Simulation summary

crystal; space group; case; theory; remark; result; measured
indium antimonide-I; -; (110) surface; r²SCAN; -; E_surf 0.45 J/m^2; -
hexagonal LaRh3B2 (lanthanum rhodium boride); #191; -; r²SCAN; -; "G-modulus 98 GPa; Young's modulus E 253 GPa"; -
orthorhombic HfIrGe (hafnium iridium germanide); #62; -; Eliashberg theory (on r2SCAN's linear response, with PBEsol's spin-orbit correction); -; "r2SCAN superconducting coherence length in the clean limit, including any spin-orbit correction 21 nm; electron–phonon coupling constant times mean square phonon energy 191.2 meV²; Allen-Dynes logarithmic average frequency ωln (r2SCAN, any SOC correction included) 11.1 meV"; -
monoclinic TbSCl; #14; temperature: 300; Boltzmann equation in PET-OMat, on a structure that the potential relaxed and DFT didn't; -; "wave-like tunneling fraction of κL at 300 K from the Boltzmann transport equation with a machine learning potential 9.00 %; 4-phonon scattering normalised by total scattering for heat-transporting modes at 300 K (phonon Boltzmann equation, MLFF) 8.0 %; Λ50 at 300 K (phonon BTE, MLIP) 12.3 nm; aa component of the lattice thermal conductivity tensor at 300 K (phonon Boltzmann equation, ML interatomic potential) 1.49 W/m·K; b-axis lattice thermal conductivity at 300 K (machine-learned interatomic potential, phonon BTE) 1.96 W/m·K; c-axis lattice thermal conductivity at 300 K from the Boltzmann transport equation with a machine-learned potential 2.66 W/m·K"; -
trigonal Y2CH; #156; -; r²SCAN; -; magnetic moment 0.00 μB/atom; -
NaBeAs; P63/mmc; -; r²SCAN; -; "volumetric mass density 3.17 g/cm^3; formation energy ΔEcp relative to the most competing phases -112 meV atom⁻¹; cohesive energy per atom 3.12 eV atom⁻¹"; density 3.16 g/cm³ (Ni2In type, directly measured density)
orthorhombic Li-Sr-Bi compound LiSrBi; #62; carriers: both; HSE06 with spin-orbit coupling where it matters, averaged at 300 K, over all directions; -; HSE06 mean hole effective mass mh* 0.197 m₀; -
rhombohedral Sc6MoO12 (scandium molybdenum oxide); #148; -; HSE; -; "calculated minimum direct energy gap 4.06 eV; calculated band-gap energy (incl. SOC) 3.95 eV; volumetric mass density 4.33 g/cm^3; formation energy ΔEcp relative to the most competing phases 38 meV atom⁻¹"; -
monoclinic Hg3TeSe2; #9; (010) surface; r2SCAN+rVV10; -; E_surf 0.26 J/m^2; -
cubic La3YO6 (lanthanum yttrium oxide); #206; gap: HSE06, wavelength: 589, thickness: 500; r²SCAN; -; calculated Kane energy parameter of the lowest vertical band-to-band transition 0.42 eV; -
monoclinic HgIn4Te3 (mercury indium telluride); #13; -; r²SCAN; -; "unscreened plasma frequency ωp from the r²SCAN functional 2.67 eV; r2SCAN resistivity of a square wire of width 8 nm at 300 K 157.4 μΩ cm; Ziman resistivity ρe-ph at T = 77 K (r²SCAN) 28.72 μΩ cm; τ_Drude(300 K) 5.51 fs; r2SCAN relative temperature coefficient of the electron-phonon resistivity, d(ln ρ)/dT, at 300 K 0.339 % per K; maximum-to-minimum directional resistivity ratio from the r²SCAN functional 1.18"; -
triclinic V-Re compound V13Re2; #2; -; r²SCAN; -; "hyperbolic window width ΔE 0.00 eV; CIELAB chroma C*ab 3; CIE L* 79.2; color coordinate a* -1; CIE b* 3; lowest principal plasma energy 4.59 eV"; -
cubic zinc polonide; #216; -; G0W0 from r2SCAN; -; "G0W0 onset of fast impact ionisation for electrons 6.36 eV; calculated G0W0 quasiparticle gap used in the ionisation rate calculation 0.49 eV; onset energy of fast impact ionization for holes (G0W0) 4.1 eV; one-shot GW lifetime of electrons 15 eV above the bottom of the conduction band 0.63 fs"; -
Co2Ga2Ge; P-3m1; -; r²SCAN; -; "majority-minus-minority spin polarisation of the current 0.00 %; min. plasma freq. over all directions 3.77 eV; intraband plasma frequency maximised over crystal directions 5.12 eV; resistivity scaling figure of merit ρ0 × λ 10.1 10⁻¹⁶ Ω m²; ρλ along the best axis 8.6 10⁻¹⁶ Ω m²; product of bulk resistivity and mean free path along the least favourable axis 15.7 10⁻¹⁶ Ω m²"; -
In4SbAs3; P-43m; -; r2SCAN+rVV10; only rough, in a semimetal; principal plasma energy ratio ħω_p,mid/ħω_p,max 1; -
CdI2-type SiS2; P-3m1; -; HSE; -; calculated Eg 2.22 eV; -